First-principles data

compound  symmetry  case  theory  remark  result
In2Ga4Te5Se  -  neutral Se-on-Te antisite (site 5 of 5) in a sheet, 36-atom cell, from the pure elements  r2SCAN+SOC  doubtful: it includes the strain energy of another functional's geometry  formation energy -0.40 eV
zinc tungsten nitride (Zn3WN4)  #31  Au_Zn defect (site 2 of 2), 1 of 12 replaced  r²SCAN  -  net spin moment of the cell 1 μB; largest spin moment on one atom 0.242 μB
Au8Sn  I4/mmm  (001) surface, 4.1 Å film  HSE  -  computed band gap 0.00 eV
platinum cadmium phosphide (Pt5CdP)  #123  Al_Cd defect, 1 of 4 replaced  GGA-PBEsol  -  density of states within about 0.4 eV of the Fermi level 0.389 states/eV per atom
Rh-Pt-Pd-Ga compound RhPtPd2Ga2  -  (110) surface slab, thickness: approx. 7 Å, indexing: ordered cell, substitution: In for outermost Ga  GGA-PBEsol  -  work function 4.53 eV
indium nickel oxide (InNiO3)  #161  -  EV93  -  largest spin moment on one atom 0.843 μB
Ca-Au-Zn compound Ca5AuZn4  #123  (110) slab, 7.6 Å thick film  r²SCAN  -  density of states within about 0.2 eV of the Fermi level 0.736 states/eV per atom
Cu2HgSiSe2Te2  Fmm2  (110) surface, 8.9 Å film  r²SCAN  -  density of states within about 0.2 eV of the Fermi level 0.720 states/eV per atom